Sr5P3O12F [P6_3/m] by HSE06 -> theoretical smallest valence-to-conduction band separation at the same k-point 7.15 eV
SnAs2S6 [R3] by r2SCAN+rVV10 -> theoretical smallest valence-to-conduction band separation at the same k-point 1.55 eV